Simulation summary

We ran rev-vdW-DF2 on Zr₂Ta₂Au [I4/mmm, #139] and found that its average DOS within approximately ±0.2 eV of the Fermi level is 0.987 states/eV per atom.
When PtRhAl₂ [Fm-3m, #225] is calculated with DFT-PBEsol, the average DOS within approximately ±0.2 eV of the Fermi level is 0.635 states/eV per atom and the mean Fermi speed is 4.873 10⁵ m/s.
When LaAu₂Si₂ [I4/mmm, #139] is calculated with hybrid DFT (HSE06), the average DOS within approximately ±0.2 eV of the Fermi level is 0.208 states/eV per atom.
When MoNi₃ [Pmmm, #47] (fixed MoPt₃ cell) is calculated with DFT (LDA), the average DOS within approximately ±0.2 eV of the Fermi level is 1.498 states/eV per atom and the mean Fermi speed is 2.335 10⁵ m/s.
When SnSiC [P-3m1, #164] (under uniaxial strain of +3% in the [1-100] direction, other dimensions fixed) is calculated with SOGGA, the average DOS within approximately ±0.2 eV of the Fermi level is 0.143 states/eV per atom, the energy relative to the unstrained structure is 8.839 meV/atom and the longitudinal stress in uniaxial tension (+) or compression (−) is 5.307 GPa.
When SrCa₃Ge₄ [Cm, #8] (under uniaxial strain of -1% in the [100] direction) is calculated with OFR2, the average DOS within approximately ±0.2 eV of the Fermi level is 0.387 states/eV per atom.
When Au₃Sn₄ [C2/m, #12] is calculated with WC, the average DOS within approximately ±0.2 eV of the Fermi level is 0.377 states/eV per atom.
When Fe₂Co₃Sn [P-3m1, #164] is calculated with hybrid DFT (HSE06), the average DOS within approximately ±0.2 eV of the Fermi level is 0.147 states/eV per atom, the spin polarization P close to the Fermi level is 57.50 %, the Hill-averaged shear modulus G_H is 96.25 GPa, the polycrystalline Young's modulus (Hill) is 241.1 GPa, the stiffness matrix element C11 is 311.2 GPa and the stiffness matrix element C12 is 96.22 GPa.